Computed values

At the HSE12s level, CaBi2O4 (Fdd2, no. 43) shows a calculated band gap of 2.09 eV.
At the PET-OMat-S (machine-learned potential) level, Cu2In2SeS3 (C2, no. 5) shows an energy of formation of -0.48 eV per atom.
At the DFT-PBEsol level, the (110) surface plane of V5MoFe4 (P4/mmm, no. 123) (6.2 Å film) shows a work function of 4.70 eV.
At the vdW-DF-cx level, SrNi2Ge (P6_3/mmc, no. 194) shows a density of states within about 0.4 eV of the Fermi level of 0.625 states/eV per atom.
According to DFT-PBEsol, a N_O center in RaB2SnO6 (R-3, no. 148) (1 in 18) has a net spin moment of the cell of 1 μB and a largest spin moment on one atom of 0.462 μB.
According to DFT (r2SCAN), the (101) surface plane of CaV2Ga4 (I4/mmm, no. 139) (8.1 Å film) has a density of states within about 0.2 eV of the Fermi level of 0.579 states/eV per atom.
According to r2SCAN+rVV10, a neutral F vacancy (site 3 of 3) in KFeAgF6 (C2) (27-atom cell, from the pure elements) (remark: doubtful: the cells may be in different spin or electronic states, so their differences needn't come from the stated change) has a defect formation energy of 2.45 eV.
At the DFT (LDA) level, the (110) surface plane of BeCN2 (I-42d, no. 122) (10.9 Å film) (remark: doubtful: it includes the strain energy of another functional's geometry) shows a surface energy of 0.59 J/m².
At the DFT-PBEsol level, Re8CrFeSi6 (I-42m, no. 121) shows an energy of formation of -0.20 eV per atom.
According to r2SCAN+D3(BJ), a neutral Se vacancy (site 3 of 4) in TiPt3Se8 (P-3m1) (36-atom cell, from the pure elements) has a defect formation energy of 2.36 eV.
At the DFT (LDA) level, an I_S center (3-fold site) in marrite (AgPbAsS3) (1 in 12) (remark: doubtful: it includes the strain energy of another functional's geometry) shows a substitution energy of 0.26 eV.
According to DFT (r2SCAN), a neutral Cd-on-As antisite in CdSiAs2 (P-4m2) (32-atom cell) has a mean outward shift of the defect site's first shell of neighbours of 0.007 Å and a largest shift of a host atom of 0.491 Å.
According to DFT-PBEsol, MnPtCu2 (I4/mmm, no. 139) has an energy of formation of -0.13 eV per atom.
At the optPBE-vdW level, the (010) surface plane of Co2PtNi3 (Amm2, no. 38) (6.4 Å film) shows a work function of 4.85 eV.
According to r2SCAN+SOC, Hg substituting for Cu (next to 4 As and 6 Cu) in CaCu4As2 (R-3m) (1 in 16) (remark: doubtful: it includes the strain energy of another functional's geometry) has a substitution energy of 1.16 eV.
According to hybrid DFT (HSE06), an In_Sn center (site 1 of 4) in Sn4GeS4Se (Cm, no. 8) (1 in 12) has a calculated gap between filled and empty levels of 0.000 eV.